Calculated properties

Crystal; Space group; Theory; Result
intermetallic Ag2CuAl3; P-3m1; r2SCAN; "density 6.543 g/cm³; mean distance to the nearest neighbour 2.655 Å; lattice constant a 4.424 Å; lattice constant c 5.394 Å; mean distance from the Ag site to its 8 nearest neighbours 2.719 Å"
Na2RbPS4; I-42m; LDA; calculated smallest direct gap 2.420 eV